{"compound": "amorphous In-Ga-O with In:Ga = 1:2", "system": "O atom (bonded to 3 Ga; 3.34 Å from the defect) at an O vacancy holding one H (charge +1; as H on metal; the missing O was bonded to 1 In and 3 Ga; nearest metals Ga at 1.9 Å, Ga at 1.9 Å, Ga at 2.2 Å, In at 2.3 Å and Ga at 3.4 Å)", "method": "DFT (r2SCAN)", "remark": "such values missed their lab check; a learned potential made the glass", "NQCC C_Q for ¹⁷O [MHz]": 4.54, "η_Q": 0.51}